## trigonal RbCaSbCl6 (No. 149)
MACE-MPA-0+D3(BJ) (machine-learned potential) results
bulk modulus: 13 GPa